First-principles data

r2SCAN molecular dynamics run on bare wurtzite ZnO(10-10), recoil ejection of Zn from the surface, kick along the outward normal to the Zn atom, which has 4 Zn-O bonds to the surface and lies 0.84 Å below the highest atom, 1.34 nm² cell at 0 K, one trajectory after a recoil of 14.72 eV finished: zinc height increase Δh at 67.01 fs = 3.56 angstrom, zinc height increase Δh at 79.61 fs = 4.00 angstrom, zinc height increase Δh at 97.02 fs = 4.50 angstrom, zinc height increase Δh at 118.01 fs = 5.02 angstrom, zinc height increase Δh at 140.33 fs = 5.54 angstrom, zinc height increase Δh at 161.32 fs = 6.02 angstrom